Computed values

Within r²SCAN, the (001) surface of silver zirconium fluoride Ag3Zr2F14 (space group C2/m, no. 12) is found to have a surface energy σ of 0.4 J/m². Ag2CuSbS4 (space group I-42m, no. 121) was studied in HSE, where its calculated band-gap energy equals 0.7 eV. the potassium magnesium hydride K2MgH4 (space group I4/mmm, no. 139) was studied in derived from the RPA on formation and cohesion (on r²SCAN's orbitals), where its RPA formation energy per H atom equals -0.627 eV. Li2B12H12 (space group Fm-3, no. 202) was studied in r²SCAN, where its formation energy per atom equals -0.3 eV atom⁻¹. The (131) surface of Zr2Al3 (space group Fdd2) was studied in r²SCAN, where its surface energy σ equals 1.9 J/m². the calcium iridium oxide Ca5Ir3O12 (space group P-62m, no. 189) was studied in r²SCAN, by a search for non-collinear orders, where its net moment μ_net with unconstrained spin directions equals 1.67 μB per formula unit. tetragonal BaMoO4 was studied in evGW0, where its calculated band-gap energy equals 7.0 eV. In the lab, it shows an optical gap of 4.5 eV (scheelite, powder, ball-milled 5 h at 500 rpm, crystallite size 24 nm, UV-Vis absorption). Within r²SCAN, the Ca-Fe-Al compound CaFeAl4 (space group Pmma, no. 51) is found to have a formation energy per atom of -0.3 eV atom⁻¹.